Formula	Method	Remark	lg(k$_{fwd}$/s⁻¹) at 200 °C	lg(k$_{fwd}$/s⁻¹) at 300 °C	lg(k$_{fwd}$/s⁻¹) at 400 °C	Base-10 logarithm of the per-site reverse rate constant in s⁻¹ at 300 °C and unit coverages	log₁₀ of the surface reaction probability per collision from the gas phase at 300 °C
the reaction CH2NH* → CH2* + NH* on N-terminated ε-TaN(10-11)	harmonic transition-state theory on optB88-vdW//rev-vdW-DF2	the same calculation in rev-vdW-DF2 missed its lab check on barriers	0.1	2.4	4.1	-6.0	0.0